Within r2SCAN, LaLu5Rh4 (P4/mmm) is found to have an atomic volume of 21 Å^3/atom.
Within r2SCAN, BiTaO2F4 (#62) is found to have a ρ_calc of 7.35 g/cm³ and an atomization energy per atom of 5.30 eV/atom.
Within r2SCAN, on the structure from r2SCAN, of the electrons alone, at long wavelengths, Hg2Nb2O6Se (#5) is found to have a refractive index n (r2SCAN) of 2.529 and a Δn (r2SCAN) of 0.067.
Within r2SCAN+rVV10, BaAg2SiS4 (#121) is found to have a ρ_calc of 4.67 g/cm³, a signed distance to the hull of all other phases (positive above) of -25 meV per atom and an atomization energy per atom of 4.28 eV/atom.
W3Se4S2 (#187) was studied in rev-vdW-DF2, where its calculated energy band gap equals 0.8 eV.
Ca2MgCd intermetallic (#123) (compare: mixture) was studied in LDA, where its V0 (LDA) equals 26.72 Å^3/atom and its LDA-calculated formation enthalpy ΔHf at 0 K equals -0.246 eV/atom.
Ga4GeSiS4 (#160) was studied in r2SCAN+D4, where its minimum VB1–VB2 splitting over states near the VBM equals 0.00 eV, its hole effective mass in the lightest direction equals 0.27 mₑ, its energy separation between the highest and second-highest valence bands at the VBM k-point equals 0.00 eV and its average in-plane hole effective mass equals 0.27 mₑ.
LiTlRe2O8 (P-3) was studied in r2SCAN, of the electrons alone, at long wavelengths, where its birefringence δ equals 0.075 and its n equals 1.764.
Within r2SCAN+rVV10, Pd3S (palladium sulfide) (#63) is found to have an atomic volume of 15 Å^3/atom.
LiAgCrO4 (lithium silver chromium oxide) (#146) was studied in r2SCAN+rVV10, where its calculated energy band gap equals 1.9 eV.
Within PBEsol, Reuss's bound at 300 K, Zr2TaCN2 (P-3m1) is found to have a BR (300 K, PBEsol) of 271 GPa.
KMnAs (P4/nmm) was studied in r2SCAN+rVV10, where its me* equals 1.39 mₑ.
PbFCl-type zirconium oxysulfide was studied in r2SCAN, where its ρ_calc equals 5.60 g/cm³, its signed distance to the hull of all other phases (positive above) equals 29 meV per atom and its atomization energy per atom equals 6.58 eV/atom. In the lab, ZrOS (phase not stated) shows a density of 4.87 g/cm³.
Within r2SCAN, CaAlSi (calcium aluminum silicide) (#109) is found to have a lowest optical phonon frequency at Γ of 133 1/cm and a highest zone-centre vibrational wavenumber excluding the longitudinal-optical (LO) shift of 428 1/cm.
LuCuTe2 (lutetium copper telluride) (#11) was studied in r2SCAN+rVV10, where its ρ_calc equals 7.76 g/cm³, its signed distance to the hull of all other phases (positive above) equals 44 meV per atom and its atomization energy per atom equals 4.38 eV/atom.
delta-Pd2Al3 (P-3m1) was studied in r2SCAN, for the best-conducting or the mean polarisation (remark: above a zero of ε1 at 1.71 eV that is too damped to count), where its energy of the lowest-lying plasmon mode for the most conducting or the mean polarization equals 16.89 eV.
CaAlSi3 (P3m1) (wavelength: 200, thickness: 10) was studied in r2SCAN, for the best-conducting or the mean polarisation (remark: above a zero of ε1 at 1.44 eV that is too damped to count), where its energy of the lowest-lying plasmon mode for the most conducting or the mean polarization equals 15.07 eV.
RbLi2Au3Bi2 intermetallic (#166) was studied in r2SCAN, where its magnetic moment per atom equals 0.0 μ_B/atom.
Within r2SCAN, Cs2Sr2(CO3)3 (#199) is found to have a calculated energy band gap of 5.3 eV.
Within r2SCAN+D4, N2BrCl (Imma) is found to have a NQR transition frequency ν(⁷⁹Br) of 477.98 MHz.
Cs3SbS3 (P213) was studied in r2SCAN+rVV10, where its ρ_calc equals 3.84 g/cm³, its signed distance to the hull of all other phases (positive above) equals -84 meV per atom and its atomization energy per atom equals 3.24 eV/atom.
BaNi2Si (barium nickel silicide) (#194) was studied in r2SCAN, where its ρ_calc equals 5.95 g/cm³, its signed distance to the hull of all other phases (positive above) equals 30 meV per atom, its atomization energy per atom equals 4.44 eV/atom and its density of states at the Fermi level equals 0.70 per eV per atom.
CsCdAs (cesium cadmium arsenide) (#198) was studied in PBE, where its E_f equals -0.4 eV/atom.
alpha-lanthanum dicarbide was studied in PBEsol, fully quasi-harmonic, where its direction-averaged CLTE (PBEsol, full QHA, T = 300 K) equals 9.7 ×10⁻⁶ K⁻¹.
Within r2SCAN+rVV10, beryllium imide (#31) is found to have a ρ_calc of 1.63 g/cm³, a signed distance to the hull of all other phases (positive above) of 76 meV per atom and an atomization energy per atom of 4.50 eV/atom.
Within isotropic Eliashberg theory in PBEsol, Li2AuGe (lithium gold germanide) (#216) is found to have an isotropic Migdal–Eliashberg critical temperature of 0.6 K.
RbInSi2S6 (#140) was studied in HSE06, where its calculated lowest direct bandgap equals 4.07 eV.
Within r2SCAN+rVV10, from the Fermi surface, Li4ZnSi2 (lithium zinc silicide) (#166) is found to have an average unscreened plasma frequency of 3.16 eV.
LaBi3S6 (lanthanum bismuth sulfide) (#31) was studied in a learned potential, on a structure that the potential relaxed and DFT didn't, where its MLIP-relaxed volume (no DFT relaxation) equals 24.78 Å^3/atom, its energy of formation ΔEf from a machine-learned interatomic potential at the geometry optimized with that potential rather than DFT equals -0.851 eV/atom and its MLIP energy above competing phases (MLIP-relaxed structure, no DFT relaxation) equals 12 meV per atom.
Rb3(NO2)I2 (P1) was studied in r2SCAN+rVV10, where its E_f equals -1.4 eV/atom.
ZrIBr (#164) (temperature: 300) was studied in Boltzmann equation in r2SCAN+rVV10, where its direction-averaged lattice contribution to the thermal conductivity at 300 K from Boltzmann transport theory at the r2SCAN level equals 10.85 W/mK.
Within r2SCAN+rVV10, cadmium iodide (#62) is found to have a rigidity modulus of 9.5 GPa and an elastic modulus of 25 GPa. As measured, CdI2 (CdI2 type, P-3m1) has a shear modulus of 8.51 GPa (298 K, Hill average of single-crystal elastic constants, Brillouin scattering).